Computed values

SrAg2Zn2 (space group P4/nmm), (100) surface plane, 8.9 Å slab by HISS (remark: doubtful: it includes the strain energy of another functional's geometry) → surface energy 0.72 J/m2
CaAg2GeSi (space group I4mm), (100) surface plane, 4.3 Å slab by PBEsol → surface energy 1.06 J/m2
Cr2Rh3Zn (space group P4/mmm), (110) surface plane, 4.2 Å slab by PBEsol → surface energy 2.11 J/m2
La3Pd (space group Cmcm), (110) surface plane, 11.0 Å slab by HSE06 (remark: doubtful: it includes the strain energy of another functional's geometry) → surface energy 0.88 J/m2
PtAu4Ag4 (space group I4/mmm), (001) surface plane, 8.2 Å slab by HSEsol (remark: doubtful: it includes the strain energy of another functional's geometry) → surface energy 1.21 J/m2
HfMn4As2 (space group P42/mnm), (100) surface plane, 10.4 Å slab by PBEsol (remark: doubtful) → surface energy 1.91 J/m2
Ti3N (space group R-3c), (10-10) surface plane, 4.4 Å slab by r2SCAN → surface energy 2.42 J/m2
LuPb2 (space group I4/mmm), (101) surface, 7.3 Å film by r2SCAN+rVV10+SOC → surface energy 0.82 J/m2